Simulation summary

## wurtz-kesterite copper zinc silicon sulfide
HSE06 hybrid DFT results
total magnetic moment per atom: 0.00 Bohr magnetons per atom

## Cu7TlS (P4/nmm)
r2SCAN+rVV10 results
total magnetic moment per atom: 0.00 Bohr magnetons per atom

## HfZr2TiO8 (P-1)
r2SCAN meta-GGA results
total magnetic moment per atom: 0.00 Bohr magnetons per atom

## ordered Hg0.25Cd0.75S (P-43m)
r2SCAN+rVV10 results
total magnetic moment per atom: 0.00 Bohr magnetons per atom

## Bi4Sc2In6Ga4O21 (Cm)
r2SCAN meta-GGA results
total magnetic moment per atom: 0.00 Bohr magnetons per atom

## CdGe6Si2S (R3m)
r2SCAN meta-GGA results
total magnetic moment per atom: 0.00 Bohr magnetons per atom

## thallium(I) chloride (Cmmm)
r2SCAN meta-GGA results
total magnetic moment per atom: 0.00 Bohr magnetons per atom

## CaMnB4 (Pbam)
r2SCAN meta-GGA results
total magnetic moment per atom: 0.00 Bohr magnetons per atom

## VCoAs (F-43m)
r2SCAN meta-GGA results
total magnetic moment per atom: 0.33 Bohr magnetons per atom

## MgNi3O4 (Pm-3m)
HSEsol results
total magnetic moment per atom: 0.00 Bohr magnetons per atom

## Mn2FeB4 (Immm)
r2SCAN meta-GGA results
total magnetic moment per atom: 1.04 Bohr magnetons per atom

## NaCd12In (Fm-3c)
GGA-PBEsol results
total magnetic moment per atom: 0.00 Bohr magnetons per atom